First-principles data

With PBEsol ΔSCF on r2SCAN+rVV10 geometries, we obtain for a surface Zn atom (bonded to 2 O and 3 F; 2.5 Å below the adsorbate-free surface's top heavy atom) beside reacted InMe3 (split into C2H6In (on F and O) and CH3 (on Zn)) on fluorinated ZnO(101̄0) surface of wurtzite, 11.9 F per nm² (coverage 0.75 per nm²) (remark: its lab check passed, but had no case like this; the surface is metastable, as it has a lower form; its calibration, in a metal, may not carry over; other products may be lower) a Zn 2p3/2 BE (vs. E_vac of the adsorbate-free surface, one-point calibration to experiment) of 1028.14 eV.